Calculated properties

r²SCAN+rVV10 predicts that monoclinic P21/c HfO2 doped with 6.25% Ti on the cation sites (film constrained in plane to the (001) net of the polar phase, biaxially strained by -3%, own lowest-energy orientation, alloy modeled by one Hf30Ti2O64 SQS) has a monoclinic angle of 97.7 degrees, a volume per cation site of 32.63 Å³ and a mean in-plane stress (positive if tensile) of -14.6 GPa.

r²SCAN+rVV10 predicts that Hf0.75Zr0.25O2 in the monoclinic P21/c structure with 3.12% O-site vacancies, uncompensated (cell and ions relaxed to zero stress, single Hf24Zr8O62 SQS cell) has a monoclinic angle of 99.0 degrees and a volume per cation site of 34.28 Å³.

r²SCAN+rVV10 predicts that ZrO2 in the monoclinic P21/c phase, Sc substituting on 3.12% of cation sites and Cl on 1.56% of anion sites (cell and ions relaxed to zero stress, single Zr31ScO63Cl SQS cell) has a monoclinic angle of 99.0 degrees and a volume per cation site of 35.04 Å³.

r²SCAN+rVV10 predicts that m-phase ZrO2 (P21/c) containing indium at 3.12% and niobium at 3.12% of all cations (cell and ions relaxed to zero stress, single Zr30InNbO64 SQS cell) has a monoclinic angle of 99.0 degrees and a volume per cation site of 34.95 Å³.

r²SCAN+rVV10 gives Hf0.5Zr0.5O2 in the monoclinic P21/c phase, V substituting on 12.5% of cation sites and N on 6.25% of anion sites (cell and ions relaxed to zero stress, single Hf14Zr14V4O60N4 SQS cell) a monoclinic angle of 98.3 degrees and a volume per cation site of 34.50 Å³.

r²SCAN+rVV10 gives P21/c HfO2 co-doped with 12.5% Gd and 6.25% Ti on the cation sublattice, charge-compensated by vacancies on 3.12% of O sites (cell and ions relaxed to zero stress, single Hf26Gd4Ti2O62 SQS cell) a monoclinic angle of 99.1 degrees and a volume per cation site of 34.80 Å³.

r²SCAN+rVV10 gives ZrO2 in the monoclinic P21/c structure, Sc content 6.25% of cation sites, oxygen-vacancy content 1.56% compensating and 1.56% uncompensated, per oxygen site (cell and ions relaxed to zero stress, single Zr30Sc2O62 SQS cell) a monoclinic angle of 99.1 degrees and a volume per cation site of 34.95 Å³.

r²SCAN+rVV10 gives P21/c HfO2 co-doped with 6.25% Gd and 3.12% Si on the cation sublattice, charge-compensated by vacancies on 1.56% of O sites (cell and ions relaxed to zero stress, single Hf29Gd2SiO63 SQS cell) a monoclinic angle of 99.2 degrees and a volume per cation site of 34.76 Å³.

r²SCAN+rVV10 predicts that m-phase HfO2 (P21/c) containing silicon at 3.12% and titanium at 3.12% of all cations (cell and ions relaxed to zero stress, single Hf30SiTiO64 SQS cell) has a monoclinic angle of 99.2 degrees and a volume per cation site of 34.02 Å³.

r²SCAN+rVV10 predicts that O-deficient, Lu-doped monoclinic ZrO2 (P21/c), 6.25% of cation sites holding Lu and 1.56% of O sites empty for charge neutrality (film constrained in plane to the (001) net of the polar phase, biaxially strained by -2%, own lowest-energy orientation, alloy modeled by one Zr30Lu2O63 SQS) has a monoclinic angle of 97.8 degrees, a volume per cation site of 34.20 Å³ and a mean in-plane stress (positive if tensile) of -9.5 GPa.

r²SCAN+rVV10 gives O-deficient, Ca-doped monoclinic HfO2 (P21/c), 6.25% of cation sites holding Ca and 3.12% of O sites empty for charge neutrality (cell and ions relaxed to zero stress, single Hf30Ca2O62 SQS cell) a monoclinic angle of 99.1 degrees and a volume per cation site of 34.66 Å³.

r²SCAN+rVV10 predicts that monoclinic (P21/c) Hf0.5Zr0.5O2 with Sr on 6.25% of the cation sites and compensating vacancies on 3.12% of the O sites (stress-free, one quasi-random Hf15Zr15Sr2O62 cell) has a monoclinic angle of 98.7 degrees and a volume per cation site of 35.04 Å³.